{"compound": "Ga3Zn7", "space_group": "P-1", "system": "neutral zinc-site vacancy (site 2 of 4), zinc-rich, 30 atoms/cell", "method": "PBEsol", "remark": "doubtful", "formation energy E_f [eV]": 0.15}